HgZnPI in Pmm2, orthorhombic by PBE+D3(BJ) -> calculated band gap 1.24 eV
B1 InN, keeping the ScN lattice by optB86b-vdW -> calculated band gap 0.80 eV; vs measured: InN (phase not stated): band gap 0.7 eV (298 K, low doping, approximate)
SiSe2 in I-42d, on the lattice of SiS2 by DFT (PBE) -> calculated band gap 1.84 eV; vs measured: unstrained SiSe2 (phase not stated): band gap 2.4 eV
MnFePt<sub>2</sub> in I-4m2, tetragonal, -1% strain applied along the [001] axis by RPBE -> calculated band gap 0.00 eV
HfZr<sub>2</sub>TiO<sub>8</sub> in Cm, monoclinic by SCAN -> calculated band gap 3.32 eV
CsCl-type ZrCu, (001)-plane biaxial strain: -0.75% by TPSS -> calculated band gap 0.00 eV
cubic HfO<sub>2</sub> in Fm-3m, cubic by PBE0@PBE -> calculated band gap 6.36 eV; vs measured: HfO2 (phase not stated): band gap 5.8 eV
SnGe<sub>4</sub>Si in C2, monoclinic by HSE06@PBE -> calculated band gap 0.84 eV
Tl<sub>3</sub>ClBr<sub>2</sub> in P-6m2, hexagonal by rSCAN -> calculated band gap 2.43 eV
TiNiSi<sub>2</sub> in Pmn2<sub>1</sub>, orthorhombic, ε<sub>biax</sub> = +1.6% in the (001) plane, all other strains zero by DFT (PBEsol) -> calculated band gap 0.00 eV
Mg<sub>2</sub>CdZnO<sub>4</sub> in P4/mmm, tetragonal, (100)-plane biaxial strain: -0.5% by mBJ -> calculated band gap 2.16 eV
KBiHf<sub>2</sub>O<sub>6</sub> in Amm2, orthorhombic, (001)-plane biaxial strain: +2.4% by BLYP -> calculated band gap 3.33 eV
Hf3ZrO8 in P-42m, +1% biaxial strain in the (001) plane, other dimensions held by PBE0@PBE -> calculated band gap 6.98 eV
NbO in Pm-3m, cubic, (001)-plane biaxial strain: +2% by DFT (PBE) -> calculated band gap 0.00 eV; vs measured: unstrained NbO (NaCl type, Pm-3m): band gap 0 eV (a metal, no gap)
SnSiC<sub>2</sub> in P-4m2, tetragonal, (110)-plane biaxial strain: +1.5% by HSE06@PBE -> calculated band gap 1.68 eV
TbNiSb in F-43m, cubic, keeping the ScNiSb lattice by DFT (PBE) -> calculated band gap 0.19 eV